Simulation summary

crystal & symmetry & case & functional & remark & defect formation enthalpy ΔH$_f$ [eV] \\
\hline
Ni$_2$Si & Pmmn & neutral nickel antisite on the silicon site, 36-atom cell, Si-rich & PET-OMAD-S (machine-learned potential) & - & 2.98 \\
V$_6$WGe & Pm-3 & neutral vacancy on the tungsten sublattice, 32-atom cell, from the pure elements & GGA-PBEsol & - & 2.91 \\
In$_4$Se$_3$S & - & neutral vacancy on the indium sublattice (site 8 of 8) in a sheet, 32-atom cell, from the pure elements & GGA-PBEsol & doubtful: the cells may differ in a second way, such as a distortion that only some of them made, so their differences needn't come from the stated change & 2.42 \\
Rh$_3$Pt & P6$_3$/mmc & neutral vacancy on the platinum sublattice, 24-atom cell, Pt-rich & HSE06 hybrid DFT & doubtful: it includes the strain energy of another functional's geometry & 1.19 \\
Na$_2$AgAsS$_4$ & I-4 & neutral native arsenic interstitial, 32-atom cell, from the pure elements & GGA-PBEsol & - & 1.09 \\
NbW$_3$S$_2$Se$_6$ & Imm2 & neutral selenium antisite on the sulfur site, 24-atom cell, from the pure elements & r2SCAN+D3(BJ) & - & 0.52 \\
RuCoGaSi & F-43m & neutral gallium antisite on the cobalt site, 32-atom cell, from the pure elements & GGA-PBEsol & - & 2.99 \\
Y$_2$Sc$_4$InN$_7$ & Imm2 & neutral vacancy on the nitrogen sublattice (site 2 of 7), 28-atom cell, from the pure elements & GGA-PBEsol & - & 2.18 \\